- Al1 As2 In2 Sb1 [No. 44], (100) face, 4.4 Å film: DFT (PBE) surface energy γ 0.38 J/m^2
- Pt1 Te1 [No. 194], (10-10) face, 7.3 Å film: DFT (PBE) (remark: doubtful: it includes the strain energy of another functional's geometry) surface energy γ 0.28 J/m^2
- HfTa4C5 (tetratantalum hafnium pentacarbide) [No. 12], (100) face, 18.2 Å film: r2SCAN meta-GGA (remark: doubtful: it includes the strain energy of another functional's geometry) surface energy γ 3.72 J/m^2
- CdS (cadmium sulfide) [No. 194], (11-20) face, 3.8 Å film: r²SCAN+D3(BJ) (remark: doubtful: it includes the strain energy of another functional's geometry) surface energy γ 0.40 J/m^2
- Ge1 S6 Sr1 Te1 [No. 149], (11-20) face, 6.3 Å film: DFT (PBEsol) (remark: doubtful: it includes the strain energy of another functional's geometry) surface energy γ -0.17 J/m^2
- Cd1 Hg1 Te3 Zn1 [No. 156], (11-20) face, 6.7 Å film: PBE+D3(BJ) (remark: doubtful: it includes the strain energy of another functional's geometry) surface energy γ 0.35 J/m^2
- TaNbC2 [P-6m2], (11-20) surface, 5.5 Å film: DFT (PBE) (remark: doubtful: it includes the strain energy of another functional's geometry) surface energy γ 2.08 J/m^2
- C1 N1 Ta1 Zr1 [No. 123], (110) face, 9.0 Å film: DFT (PBE) (remark: doubtful: it includes the strain energy of another functional's geometry) surface energy γ 1.41 J/m^2
- orthorhombic cadmium stannate, (010) face, 10.1 Å film: DFT (PBE) surface energy γ 0.74 J/m^2
- Cs2SnI6 (cesium tin(IV) iodide) [No. 225], (111) face, 6.7 Å film: DFT (PBE) (remark: doubtful: it includes the strain energy of another functional's geometry) surface energy γ 0.04 J/m^2
- Ru2 Ta1 Ti1 [No. 123], (110) face, 4.3 Å film: rev-vdW-DF2 (remark: doubtful: it includes the strain energy of another functional's geometry) surface energy γ 2.48 J/m^2
- zinc-blende gallium nitride, (110) face, 15.9 Å film: PET-OMat-S (machine-learned potential) surface energy γ 1.75 J/m^2
- Li2 Si3 Zn1 [No. 156], (11-20) face, 8.1 Å film: rSCAN (remark: doubtful: it includes the strain energy of another functional's geometry) surface energy γ 0.84 J/m^2
- Al3 Co1 Ni2 [No. 65], (100) face, 8.1 Å film: DFT (PBE) (remark: doubtful: it includes the strain energy of another functional's geometry) surface energy γ 1.62 J/m^2
- C1 Ge1 Si2 [No. 186], (10-10) face, 8.8 Å film: DFT (PBEsol) surface energy γ 0.62 J/m^2
- HfNi2Si2 [I4/mmm], (100) surface, 5.6 Å film: DFT (PBEsol) surface energy γ 2.51 J/m^2
- Al2 As5 Ga3 [No. 44], (100) face, 8.1 Å film: PBEsol+D3(BJ) (remark: doubtful: it includes the strain energy of another functional's geometry) surface energy γ 0.98 J/m^2
- Ag1 Au1 In1 [No. 160], (11-20) face, 4.7 Å film: DFT (PBEsol) surface energy γ 0.82 J/m^2
- Al1 N4 Sc3 [No. 12], (010) face, 4.6 Å film: DFT-LDA (remark: doubtful: it includes the strain energy of another functional's geometry) surface energy γ 3.28 J/m^2
- Ni3S2 (nickel subsulfide) [No. 155], (0001) face, 9.3 Å film: r2SCAN meta-GGA (remark: doubtful: it includes the strain energy of another functional's geometry) surface energy γ 1.44 J/m^2
- Cu2 O3 Sr1 [No. 65], (100) face, 3.9 Å film: MACE-MPA-0 (machine-learned potential) surface energy γ 0.84 J/m^2
- HfIr3 [Pm-3m], (111) surface, 4.5 Å film: DFT (PBEsol) surface energy γ 2.68 J/m^2
- orthorhombic nickel germanide, (100) face, 10.8 Å film: DFT (PBE) surface energy γ 1.70 J/m^2
- C1 Ge1 Sn2 [No. 186], (10-10) face, 16.9 Å film: PET-OMat-S (machine-learned potential) surface energy γ 0.34 J/m^2